optB88-vdW run on Ba₂ZrTiO₆ (space group No. 123), under uniaxial strain of +3% in the [110] direction, other dimensions fixed finished: hole mass (harmonic mean over directions) = 1.305 m_e
GGA-PBEsol run on ordered Si₁.₅Ge₀.₅C (space group No. 44), under uniaxial strain of +1.6% in the [100] direction, other dimensions fixed finished: calculated band gap = 0.00 eV
PW91 run on half-Heusler HfNiSi, -2.25% isotropic strain within the (001) plane finished: energy relative to the unstrained cell = 16.04 meV/atom, mean in-plane stress, positive in tension = -7.331 GPa
LDA run on ScInGaN₃ (space group No. 8), -0.8% isotropic strain within the (100) plane finished: calculated smallest direct gap = 1.419 eV
GGA-PBE run on Li₃Ga (space group No. 225), under uniaxial strain of +1% in the [111] direction, other dimensions fixed finished: mean distance to the nearest neighbour = 2.766 Å, shortest distance from Ga to its first shell of neighbours = 2.766 Å, longest distance from Ga to its first shell of neighbours = 2.790 Å
GGA-PBEsol run on ordered Ge₀.₇₅Si₀.₂₅ (space group No. 115), strained +1.5% in shear between [100] and [001] (remark: without LO-TO splitting) finished: highest zone-center phonon = 397 cm⁻¹
SevenNet-l3i5+D3(BJ) (machine-learned potential) run on AgBiO2 (space group P21/m) finished: energy relative to the P4mm structure = -169.5 meV/atom
PBE+D3(BJ) run on ordered Bi₂S₁.₅Te₁.₅, nanosheet, both in-plane lattice constants changed by +2.4% finished: electron affinity = 5.21 eV